Relaxed structures from a DFT study of O on As's site at the perfect screw dislocation in GaAs (F-43m)

They can include metastable forms and reference structures, such as a clean host or a free molecule. Learned potentials proposed many of the starting structures, and made any amorphous part.

The defect in the dipole's cell (As287Ga288O, charge +1), relaxed in r2SCAN:
576
Lattice="21.2493 -19.6576 2.0034 20.655 19.6576 -2.0062 0 0 16.0337" pbc="T T T"
Ga 30.098 10.231 -0.965
As 13.839 9.351 -0.754
Ga 13.839 6.894 -0.679
As 27.77 9.467 -0.739
Ga 16.149 10.195 -0.61
Ga 23.121 10.261 -0.56
As 16.143 12.658 -0.591
Ga 25.429 13.559 -0.59
As 18.51 6.125 -0.501
As 25.456 6.18 -0.543
Ga 20.819 6.965 -0.479
As 20.809 9.42 -0.528
As 23.114 12.717 -0.508
Ga 18.459 13.478 -0.487
Ga 18.543 3.672 -0.354
As 18.436 15.932 -0.353
Ga 20.739 16.784 -0.315
As 20.667 19.234 -0.058
Ga 40.735 0.403 -0.001
Ga 5.794 0.481 0.102
As 25.695 -3.661 0.394
Ga 14.125 -2.958 0.38
Ga 30.006 0.529 0.373
As 5.689 2.921 0.375
Ga 35.967 3.63 0.383
Ga 28.006 -2.813 0.484
As 33.669 2.726 0.621
Ga 8.005 3.695 0.615
As 11.855 -3.886 0.691
As 8.009 6.161 0.729
As 30.4 -6.944 0.838
Ga 11.811 -6.301 0.771
Ga 31.224 7.046 1.013
As 10.333 9.401 0.981
As 31.273 9.475 1.024
As 9.459 -6.972 1.121
Ga 10.329 6.939 1.061
Ga 32.703 -6.135 1.186
Ga 12.662 10.178 1.202
As 32.686 -3.643 1.271
As 12.732 2.784 1.331
As 28.901 6.275 1.274
Ga 26.609 10.284 1.311
Ga 28.824 3.859 1.428
As 15.018 6.094 1.374
As 17.319 9.388 1.415
As 24.293 9.454 1.432
As 26.614 12.743 1.369
Ga 14.976 13.456 1.406
Ga 35.02 -2.907 1.546
Ga 7.044 -2.768 1.524
Ga 15.036 3.635 1.524
As 21.987 6.155 1.537
Ga 17.331 6.929 1.476
Ga 24.295 7 1.472
Ga 19.635 10.217 1.475
As 19.624 12.672 1.513
Ga 21.934 13.514 1.518
As 4.742 -3.64 1.578
As 26.587 2.899 1.638
As 10.718 -0.571 1.658
As 19.713 2.85 1.689
Ga 22.014 3.7 1.681
As 21.901 15.967 1.663
As 34.882 -0.457 1.848
Ga 12.951 0.368 1.918
Ga 26.597 0.426 1.925
As 17.506 -0.456 2.027
As 24.332 -0.404 1.997
Ga 2.289 0.439 1.986
Ga 19.798 0.401 1.977
Ga 37.218 0.378 1.968
As 6.964 -0.333 2.085
As 19.96 -16.807 2.237
Ga 22.28 -15.956 2.276
As 22.192 -3.698 2.291
Ga 17.573 -2.907 2.275
Ga 24.492 -2.845 2.333
As 37.158 2.818 2.333
As 22.273 -13.504 2.43
As 19.919 -6.993 2.44
Ga 22.229 -6.15 2.445
As 15.272 -3.756 2.401
Ga 4.526 3.729 2.39
Ga 17.627 -12.743 2.482
Ga 24.589 -12.667 2.508
As 17.616 -10.288 2.536
As 24.587 -10.209 2.542
Ga 19.931 -9.448 2.487
Ga 15.283 -6.209 2.535
As 15.306 -13.579 2.593
As 26.906 -6.909 2.606
As 29.26 -3.63 2.617
Ga 10.615 -2.917 2.611
Ga 26.902 -9.365 2.677
As 9.179 3.012 2.717
Ga 12.969 -9.478 2.761
As 12.971 -7.03 2.771
Ga 29.236 -6.102 2.785
Ga 32.431 3.666 2.816
As 32.463 6.127 2.879
Ga 30.012 0.606 2.967
Ga 9.082 0.607 3.063
As 11.523 6.109 3.135
Ga 30.093 10.281 3.084
As 33.914 -7.025 3.183
Ga 8.287 -6.1 3.193
Ga 11.528 3.64 3.229
Ga 31.558 -2.918 3.347
As 30.095 3.012 3.312
Ga 13.84 6.92 3.335
Ga 27.753 7.035 3.329
As 13.829 9.383 3.26
As 27.771 9.484 3.3
As 8.316 -3.63 3.36
Ga 16.149 10.194 3.404
As 16.141 12.651 3.427
Ga 25.426 13.548 3.415
As 36.218 -3.745 3.526
As 18.504 6.117 3.508
As 25.451 6.193 3.48
Ga 20.816 6.957 3.533
As 20.806 9.413 3.481
Ga 23.12 10.252 3.453
As 23.112 12.708 3.499
Ga 18.456 13.48 3.522
Ga 3.548 -2.834 3.639
As 16.226 2.812 3.591
Ga 25.449 3.741 3.626
Ga 38.523 -2.906 3.667
As 23.163 2.885 3.719
Ga 18.537 3.66 3.661
As 18.432 15.935 3.655
Ga 20.734 16.788 3.699
As 38.463 -0.453 3.904
As 27.898 -0.342 3.904
As 3.393 -0.394 3.973
As 20.959 -0.426 4.007
Ga 16.27 0.372 3.971
Ga 23.234 0.435 3.985
Ga 33.894 0.372 4.012
Ga 40.758 0.402 3.971
As 20.649 19.238 3.963
As 13.942 -0.484 4.07
Ga 5.661 0.437 4.065
As 23.467 -16.771 4.257
Ga 18.821 -15.999 4.294
As 18.738 -3.729 4.295
Ga 21.037 -2.876 4.268
As 31.671 -0.574 4.319
Ga 21.113 -12.698 4.447
Ga 18.763 -6.182 4.439
As 25.688 -3.643 4.398
Ga 14.083 -2.928 4.388
As 5.707 2.906 4.38
Ga 35.988 3.639 4.411
As 18.799 -13.545 4.461
As 25.757 -13.476 4.519
As 21.103 -10.243 4.492
Ga 23.419 -9.402 4.531
As 16.453 -7.024 4.526
As 23.409 -6.945 4.474
Ga 27.991 -2.78 4.461
Ga 14.139 -12.753 4.648
Ga 16.46 -9.476 4.56
Ga 25.723 -6.103 4.566
Ga 28.073 -12.657 4.694
As 14.144 -10.307 4.715
As 28.073 -10.204 4.703
As 11.748 -3.664 4.678
As 33.688 2.78 4.653
Ga 7.997 3.832 4.672
Ga 11.762 -6.147 4.776
As 7.985 6.255 4.753
Ga 30.399 -9.426 4.933
As 30.408 -6.97 4.85
Ga 31.268 6.952 4.957
As 10.336 9.414 4.992
As 31.286 9.408 5.01
Ga 10.332 6.955 5.068
As 9.447 -6.925 5.155
Ga 32.76 -6.302 5.187
Ga 12.663 10.183 5.247
As 32.805 -3.885 5.26
As 28.953 6.17 5.275
Ga 26.597 10.296 5.33
As 12.724 2.733 5.369
Ga 28.941 3.708 5.418
As 15.011 6.075 5.379
As 17.319 9.38 5.425
As 24.288 9.451 5.449
As 26.597 12.745 5.389
Ga 14.981 13.444 5.433
Ga 7.064 -2.816 5.502
Ga 15.031 3.609 5.54
Ga 17.326 6.919 5.487
Ga 24.293 6.995 5.494
Ga 19.635 10.217 5.482
As 19.627 12.674 5.52
Ga 21.94 13.518 5.524
As 4.747 -3.656 5.579
Ga 35.078 -2.964 5.552
As 26.637 2.922 5.628
As 21.985 6.157 5.553
Ga 9.045 0.554 5.669
As 19.717 2.852 5.706
Ga 22.02 3.704 5.709
As 21.913 15.974 5.667
As 35.158 -0.514 5.867
Ga 26.736 0.481 5.889
As 17.502 -0.461 5.977
As 6.836 -0.393 6.018
As 24.437 -0.383 6.003
Ga 2.288 0.438 6.03
Ga 19.784 0.402 5.958
Ga 37.398 0.37 5.973
Ga 12.855 0.326 6.133
As 20.012 -16.81 6.258
Ga 22.314 -15.96 6.287
As 22.211 -3.683 6.308
Ga 17.564 -2.909 6.271
Ga 24.514 -2.826 6.35
As 37.218 2.806 6.323
As 22.287 -13.506 6.438
As 15.265 -3.763 6.384
Ga 4.535 3.729 6.377
Ga 17.634 -12.732 6.491
Ga 24.599 -12.664 6.519
Ga 19.94 -9.437 6.499
As 19.929 -6.982 6.454
Ga 15.28 -6.215 6.533
Ga 22.241 -6.139 6.458
As 15.319 -13.567 6.604
As 17.626 -10.278 6.551
As 24.589 -10.21 6.55
As 26.899 -6.929 6.608
As 29.224 -3.654 6.594
As 9.17 2.868 6.648
Ga 12.96 -9.48 6.739
Ga 26.907 -9.387 6.679
As 12.961 -7.029 6.723
Ga 29.219 -6.113 6.78
Ga 10.612 -3.018 6.827
Ga 32.429 3.646 6.795
As 31.658 -0.591 6.902
As 32.47 6.101 6.879
Ga 31.566 -3.019 7.146
As 10.699 -0.592 7.082
As 11.506 6.102 7.138
Ga 30.115 10.208 7.086
Ga 8.267 -6.108 7.233
Ga 11.48 3.639 7.203
As 33.912 -7.02 7.257
Ga 13.838 6.891 7.341
Ga 27.78 7.016 7.295
As 13.84 9.346 7.268
As 27.778 9.461 7.29
As 8.273 -3.651 7.41
As 30.14 2.875 7.38
Ga 16.152 10.182 7.416
As 16.15 12.64 7.444
Ga 25.426 13.562 7.433
As 18.508 6.126 7.519
As 25.476 6.179 7.487
Ga 20.817 6.967 7.544
As 20.806 9.422 7.492
Ga 23.118 10.264 7.462
As 23.111 12.72 7.512
Ga 18.462 13.473 7.534
As 36.224 -3.76 7.568
Ga 3.563 -2.826 7.643
As 16.243 2.816 7.607
Ga 38.527 -2.924 7.687
As 23.211 2.89 7.731
Ga 18.54 3.673 7.67
Ga 25.528 3.726 7.665
As 18.442 15.927 7.671
Ga 20.743 16.781 7.706
Ga 33.84 0.301 7.79
As 38.482 -0.478 7.96
As 3.49 -0.382 7.99
As 20.941 -0.417 8.002
As 27.795 -0.387 7.981
Ga 16.43 0.379 7.976
Ga 23.238 0.438 7.962
Ga 40.756 0.397 8.009
As 20.669 19.23 7.963
As 14.19 -0.508 8.059
Ga 5.795 0.481 8.12
As 23.478 -16.769 8.278
Ga 18.857 -15.987 8.3
As 18.726 -3.721 8.301
Ga 21.028 -2.867 8.272
Ga 30.004 0.554 8.333
Ga 18.755 -6.176 8.447
As 25.706 -3.655 8.41
Ga 14.125 -2.959 8.4
As 5.688 2.921 8.393
Ga 36.022 3.6 8.373
As 18.815 -13.538 8.465
As 25.763 -13.472 8.533
Ga 21.124 -12.695 8.452
As 21.111 -10.241 8.5
Ga 23.424 -9.401 8.541
As 16.443 -7.017 8.536
As 23.414 -6.946 8.485
Ga 28.02 -2.806 8.498
Ga 16.451 -9.472 8.569
Ga 25.729 -6.108 8.574
As 33.732 2.697 8.561
Ga 8.004 3.696 8.632
Ga 14.14 -12.749 8.652
Ga 28.071 -12.631 8.74
As 14.129 -10.288 8.721
As 28.076 -10.18 8.729
As 11.855 -3.887 8.711
As 8.008 6.162 8.747
Ga 11.811 -6.302 8.794
Ga 30.408 -9.409 8.947
As 30.403 -6.942 8.854
Ga 31.324 6.879 8.992
As 10.333 9.404 8.998
As 31.313 9.358 9.037
Ga 10.329 6.941 9.079
As 9.465 -6.988 9.155
Ga 32.712 -6.148 9.206
Ga 12.663 10.178 9.224
As 32.708 -3.658 9.286
As 12.727 2.783 9.348
As 28.962 6.245 9.281
Ga 26.611 10.281 9.328
Ga 29.069 3.831 9.412
As 15.015 6.093 9.393
As 17.32 9.384 9.441
As 24.293 9.455 9.45
As 26.615 12.741 9.387
Ga 14.976 13.456 9.434
Ga 7.042 -2.767 9.545
Ga 15.03 3.634 9.542
Ga 17.328 6.926 9.497
Ga 24.3 7 9.487
Ga 19.633 10.218 9.495
As 19.623 12.673 9.536
Ga 21.932 13.515 9.538
As 4.74 -3.637 9.599
Ga 35.043 -2.94 9.564
As 21.991 6.155 9.555
As 10.715 -0.571 9.676
As 19.718 2.851 9.709
As 26.748 2.907 9.661
Ga 22.022 3.699 9.703
As 21.9 15.967 9.686
As 34.929 -0.488 9.846
Ga 37.258 0.34 9.949
Ga 12.948 0.367 9.935
Ga 26.629 0.437 9.944
As 17.507 -0.455 10.046
As 24.357 -0.393 10.016
Ga 2.291 0.438 10.006
Ga 19.8 0.403 9.996
As 6.962 -0.332 10.106
As 20.022 -16.811 10.271
Ga 22.322 -15.951 10.303
As 22.202 -3.691 10.308
Ga 17.572 -2.907 10.294
Ga 24.505 -2.836 10.348
As 37.214 2.774 10.303
As 15.272 -3.759 10.421
Ga 4.534 3.731 10.415
As 22.284 -13.499 10.452
Ga 17.631 -12.747 10.492
Ga 24.598 -12.658 10.528
Ga 19.936 -9.446 10.502
As 19.924 -6.99 10.457
Ga 22.235 -6.144 10.462
As 15.319 -13.596 10.597
As 17.622 -10.29 10.552
As 24.596 -10.199 10.561
As 26.921 -6.892 10.623
Ga 15.282 -6.213 10.555
As 29.296 -3.593 10.633
Ga 10.613 -2.917 10.629
Ga 26.912 -9.352 10.694
As 9.176 3.013 10.735
Ga 12.968 -9.487 10.778
As 12.971 -7.038 10.792
Ga 29.255 -6.075 10.801
Ga 32.755 3.442 10.829
Ga 30.035 0.602 10.94
As 32.546 5.967 10.927
Ga 9.08 0.608 11.081
Ga 30.113 10.239 11.067
As 33.916 -7.024 11.207
Ga 8.289 -6.104 11.213
Ga 11.525 3.641 11.246
As 11.522 6.11 11.152
Ga 31.611 -2.855 11.346
Ga 27.774 7.013 11.316
As 13.828 9.384 11.28
As 27.783 9.465 11.304
As 8.316 -3.633 11.379
As 30.308 2.982 11.375
Ga 13.839 6.921 11.353
Ga 16.147 10.197 11.425
Ga 25.425 13.549 11.428
As 18.502 6.114 11.524
As 25.466 6.184 11.485
Ga 20.813 6.958 11.545
As 20.805 9.413 11.497
Ga 23.117 10.254 11.466
As 16.139 12.657 11.452
As 23.111 12.709 11.515
Ga 18.454 13.484 11.544
As 36.219 -3.741 11.56
As 16.22 2.809 11.605
Ga 25.505 3.73 11.61
Ga 38.526 -2.908 11.69
Ga 3.545 -2.833 11.66
As 23.2 2.886 11.724
Ga 18.53 3.658 11.673
As 18.426 15.939 11.684
Ga 20.729 16.789 11.721
As 38.46 -0.457 11.93
As 27.93 -0.337 11.923
Ga 34.02 0.588 11.921
O 34.106 2.56 11.936
As 3.39 -0.394 11.995
As 20.966 -0.425 12.023
Ga 16.266 0.37 11.987
Ga 23.244 0.437 11.999
Ga 40.753 0.394 11.992
As 20.638 19.238 11.989
As 13.939 -0.486 12.086
Ga 5.658 0.44 12.085
As 23.479 -16.772 12.29
Ga 18.857 -16.002 12.308
As 18.74 -3.732 12.312
Ga 21.039 -2.876 12.284
As 31.785 -0.449 12.282
Ga 35.847 3.444 12.27
As 25.7 -3.638 12.412
Ga 14.08 -2.931 12.405
As 5.709 2.908 12.404
As 18.795 -13.554 12.476
As 25.761 -13.473 12.539
Ga 21.111 -12.7 12.466
As 21.102 -10.246 12.509
Ga 23.419 -9.401 12.548
As 16.454 -7.033 12.544
As 23.412 -6.944 12.491
Ga 18.762 -6.187 12.456
Ga 28.005 -2.773 12.476
Ga 16.461 -9.487 12.576
Ga 25.728 -6.098 12.582
Ga 14.153 -12.766 12.653
Ga 28.076 -12.652 12.712
As 14.15 -10.321 12.728
As 28.077 -10.198 12.721
As 11.746 -3.669 12.695
Ga 7.998 3.834 12.693
Ga 11.76 -6.153 12.79
As 7.987 6.256 12.77
As 30.41 -6.957 12.868
Ga 31.264 6.915 12.924
Ga 30.402 -9.416 12.95
As 10.337 9.419 13.007
As 31.291 9.38 13.007
Ga 10.334 6.958 13.085
As 9.453 -6.955 13.159
Ga 32.758 -6.276 13.2
As 32.794 -3.848 13.273
As 28.951 6.163 13.284
Ga 12.662 10.196 13.261
Ga 26.598 10.291 13.328
As 12.723 2.733 13.385
Ga 28.976 3.71 13.39
As 15.012 6.075 13.395
As 17.32 9.38 13.441
As 26.599 12.741 13.396
Ga 14.965 13.487 13.436
Ga 35.042 -2.876 13.537
Ga 7.063 -2.812 13.515
Ga 17.325 6.919 13.502
Ga 24.291 6.994 13.491
As 24.288 9.449 13.456
Ga 19.635 10.217 13.499
As 19.628 12.674 13.537
Ga 21.941 13.518 13.541
As 4.748 -3.656 13.596
As 26.661 2.916 13.63
Ga 15.03 3.609 13.556
As 21.983 6.155 13.559
Ga 9.045 0.555 13.686
As 19.713 2.849 13.71
Ga 22.014 3.702 13.698
As 21.914 15.974 13.685
As 35.124 -0.384 13.858
Ga 26.75 0.475 13.903
As 17.501 -0.464 13.991
As 6.837 -0.39 14.034
As 24.444 -0.385 14.018
Ga 19.782 0.399 13.969
Ga 37.4 0.374 14.009
Ga 12.854 0.327 14.149
Ga 2.28 0.436 14.052
As 20 -16.817 14.288
Ga 22.306 -15.962 14.315
As 22.209 -3.692 14.323
Ga 17.562 -2.913 14.286
As 37.076 2.797 14.303
As 15.263 -3.768 14.4
Ga 24.514 -2.831 14.363
Ga 4.529 3.728 14.397
As 22.283 -13.509 14.457
Ga 17.579 -12.809 14.506
Ga 24.597 -12.665 14.537
Ga 19.916 -9.468 14.514
As 19.918 -7.005 14.47
Ga 15.277 -6.221 14.548
Ga 22.233 -6.151 14.473
As 15.239 -13.706 14.603
As 17.596 -10.333 14.565
As 24.587 -10.21 14.567
As 26.9 -6.927 14.625
As 29.221 -3.646 14.615
Ga 12.961 -9.491 14.745
Ga 26.907 -9.386 14.697
As 12.959 -7.037 14.737
As 9.173 2.869 14.666
Ga 29.219 -6.107 14.801
Ga 10.612 -3.018 14.841
As 31.641 -0.544 14.882
As 32.414 6.249 14.958
As 10.699 -0.593 15.099
Ga 8.267 -6.109 15.228
Ga 31.554 -2.981 15.159
Ga 11.483 3.641 15.22
As 11.508 6.104 15.153
As 33.905 -7.002 15.27
Ga 27.755 7.024 15.303
As 8.274 -3.653 15.416
Ga 32.078 3.943 15.436
As 29.949 2.881 15.494
As 36.189 -3.699 15.562
As 16.245 2.816 15.621
Ga 25.478 3.728 15.638
Ga 38.508 -2.905 15.708
Ga 3.563 -2.826 15.659
As 23.176 2.884 15.723
Ga 33.775 0.334 15.816
As 38.455 -0.46 16.009
As 3.49 -0.383 16.006
As 20.934 -0.424 16.014
As 27.791 -0.387 16.009
Ga 16.431 0.379 15.99
Ga 23.228 0.432 15.969
As 14.191 -0.508 16.073
As 23.47 -16.771 16.302
Ga 18.764 -15.995 16.29
As 18.723 -3.728 16.315
Ga 21.024 -2.874 16.285
As 18.788 -13.551 16.483
As 25.762 -13.474 16.549
Ga 21.108 -12.706 16.465
As 21.098 -10.252 16.516
As 23.406 -6.954 16.501
Ga 18.751 -6.184 16.461
Ga 16.444 -9.485 16.581
Ga 23.415 -9.409 16.555
As 16.439 -7.027 16.55
Ga 25.722 -6.116 16.59
Ga 14.143 -12.769 16.667
As 14.122 -10.303 16.73
As 28.074 -10.183 16.746
Ga 28.07 -12.633 16.756
Ga 30.407 -9.411 16.963
